- interstitial oxygen in amorphous InGaZnO4 quenched at 3 K/ps, at a site where it rests at charge 0 as a peroxide ion, with O bonded to Ga at 2.04 Å, Zn at 2.13 Å, In at 2.27 Å, and O bonded to In at 2.16 Å, In at 2.20 Å: r²SCAN (remark: a learned potential made the glass; not checked against measurements, and a related check on crystals missed; a single hole may be bound too weakly; one site in one model) charge-state transition level (-/2-) under the CBM 0.85 eV, charge-state transition level (-/2-) referenced to the VBM 0.50 eV